Simulation summary

Compound, Case, Functional, Remark, Segregation energy from its most stable site in bulk Rh (negative if bound) [eV]
fcc Rh Σ27 (1 -4 1)/(-11 -4 5) asymmetric grain boundary (θ = 35.4°) with interstitial C, "site 2 of 129, sorted from most to least stable with an ML potential, 1.09 solute atoms nm⁻²", RPBE, not checked against measurements, -0.82